Computed values

At the r2SCAN+rVV10 level, the reaction OH* + H* → O* + H2(g) (elimination from an adsorbed fragment; the group's H leaves with the other site's H, and its O atom bonds to that site) at two bonded surface atoms (Al-OH and N-H) on otherwise bare AlN(10-10) surface (1.23 nm² surface cell) shows an outward dipole moment change Δμ per cell after the reaction step, relative to the surface before it, excluding any gas-phase product of -0.07 e Å. At the r2SCAN+rVV10 level, one Ar atom in MgAl2O4 in the amorphous state (at one cell's bottleneck, in a ring of 4 Al, 1 Mg and 5 O atoms, centred 1.12 Å from the nearest atom of the undisturbed glass, closest contact Ar to Al 2.24 Å, at the transition state) (remark: a learned potential made the glass; bonds of the glass change; a lower path may be missing) shows a harmonic wavenumber ν̃ of the highest-frequency guest mode in a rigid glass matrix of 380 cm^-1 and a harmonic vibrational frequency of the guest's 2nd highest mode with the glass atoms frozen of 300 cm^-1. At the r2SCAN level, the vacancy-H pair (Vac_C–H_i) in beta-silicon carbide (3C polytype, charge 0, C2v symmetry, local vibrational mode: the 2nd highest of 2, a bend or wag of H across its bonds to Si and Si) shows a harmonic vibrational wavenumber of 1054 cm^-1. According to transition-state theory on RPBE with r2SCAN+rVV10's prefactor, Cr/Ta(100) (single adatom) (remark: the same calculation in r2SCAN+rVV10 missed its lab check on barriers; functionals disagree on its spin) has a surface-diffusion hop rate per path, lowest-barrier direction, 25 °C of 0.00013 s⁻¹, a surface-diffusion hop rate per path, lowest-barrier direction, 100 °C of 0.26 s⁻¹, a surface-diffusion hop rate per path, lowest-barrier direction, 250 °C of 1500 s⁻¹ and a surface-diffusion hop rate per path, lowest-barrier direction, 400 °C of 180000 s⁻¹. At the r2SCAN ΔSCF on r2SCAN+rVV10 geometries level, a surface Ti atom (bonded to 5 O, and to O of the adsorbate; 1.3 Å below the adsorbate-free surface's top heavy atom) beside the adsorbed product of the step O-TiI3* + H2O → O-TiI2(OH)* + HI (earlier: TiI4 binds at O-H and loses I as HI) on hydroxylated anatase TiO2(001) slab with 4.7 terminally bound OH per nm² of surface (at a coverage of 0.78/nm²) (remark: its lab check passed, but had no case like this; the real surface's full reconstruction is left out; the product may have lower forms; less sure, as electrons probably drifted into a level that the hole pulls down; less sure for a transition metal in a compound) shows a Ti 2p3/2 relative binding energy (substrate line set to zero) of -0.20 eV and a final-state contribution to the Ti 2p3/2 core-level shift relative to the substrate peak of -0.08 eV. At the r2SCAN+rVV10//rev-vdW-DF2 level, N(CH3)2* dissociation into CH3NCH2* and H* on Si-terminated NbSi2(10-12) with 5.9 preadsorbed N atoms per nm² (1.53 nm² surface supercell) (remark: the same calculation in rev-vdW-DF2 missed its lab check on clean surfaces' barriers; the layer has a lower arrangement that the search missed; the surface itself rearranges; the barrier may be too low, as DFT didn't follow the whole path) shows a ΔEa,app (covered − clean), with gas-phase reference states of -0.10 eV. According to ωB97M-V/SMD//B3LYP-D4 with no outer waters, the aqueous conversion of [TeO(C2HO4)2(OH)3]⁻ (octahedral, singlet, ligand bound by 2 carboxyl O, protonated at carboxyl O ×2) to [Te(C2O4)2(OH)3]⁻ (octahedral, singlet, ligand bound by 3 carboxyl O) (balanced by liquid water; ligand, in any protonation state: oxalate) (remark: not checked against measurements) has a ΔG°(25 °C) of 2.3 kJ mol⁻¹. At the transition-state theory on RPBE//r2SCAN+rVV10 level, the reaction Ge-H* + Si2Cl6 → Ge-Si(SiCl3)Cl2* + HCl (ligand exchange on a hydrogen-ended surface; SiCl3 = trichlorosilyl) on Ge(111), with one H on each top Ge atom (1.25 nm² cell) (remark: not checked against measurements) shows a log10(rate/s⁻¹) per free site from the gas at 1 Torr, 100 °C of -37.2, a log10(rate/s⁻¹) per free site from the gas at 1 Torr, 200 °C of -29.2, a log10(rate/s⁻¹) per free site from the gas at 1 Torr, 300 °C of -23.9 and a log10(rate/s⁻¹) per free site from the gas at 1 Torr, 400 °C of -20.2. At the r2SCAN + Landauer transport level, the manganese impurity in the Σ = 5 (001) twist grain boundary of bcc molybdenum (on Mo sites, solute coverage 2.01 atoms/nm²) (remark: this method missed its lab check on pure metals' clean boundaries; what a magnetic solute adds depends strongly on the functional; the functionals differ on the solute's moment; may not be converged) shows an AR_↑ of 2.34 fΩ m² and a spin-down areal resistance of 2.26 fΩ m². At the RPBE//r2SCAN+rVV10 level, the reaction O-Mn(iPr-amd)* + H2O + H2O → O-Mn(OH)* + HiPr-amd + H2O (co-reactant's ligand exchange; following O-H* + Mn(iPr-amd)2 → O-Mn(iPr-amd)* + HiPr-amd; the grafted Mn is bonded to one O and one OH of the surface; iPr-amd = N,N'-diisopropylacetamidinato) on OH-terminated α-cristobalite SiO2(101), 4.9 single SiOH/nm² (surface cell area 1.63 nm²) (remark: not checked against measurements) shows a coadsorption energy of the two molecules prior to reaction (negative when bound) of -0.42 eV, an E(separated products) − E(separated reactants) of -0.16 eV, a reaction energy for the lowest-energy site found, between separated reactants and separated products of -0.26 eV, a reaction energy excluding product desorption (separated reactants to adsorbed products) of -0.69 eV and a desorption energy E_des of both volatile products of 0.54 eV. According to LAK on r2SCAN geometries, CdTe (space group F-43m) doped with 9.0×10²⁰ cm⁻³ P occupying 6.25% of the Te sublattice (periodic doping, neutral charge state, lattice vectors held at pristine r2SCAN+rVV10 values, SOC off) (remark: the same calculation in HSE06 missed its lab check) has a calculated Δ(EC − EV) of the pristine host with the same density p of jellium-compensated holes of 0.014 eV, an optical gap widening in a charged cell of the undoped host with as many holes and a uniform negative background of 0.385 eV, a hole optical effective mass (undoped host, same hole concentration, jellium background) of 0.649 m_0 and an unscreened plasma energy Ep of the host crystal with the same hole density compensated by jellium instead of dopant ions of 1.39 eV. According to HSE06, a Ge dangling bond (backed by two Si and one Ge) with added Cl near the interface of SiO2 on relaxed Si0.5Ge0.5(001) (1.4 Å into the Si0.5Ge0.5 from interface 1) (remark: one site in one model; shallow levels aren't counted; a lower structure may be missing) has a stable charge state for EF from EV to EC in Si0.5Ge0.5 of 0.00 e.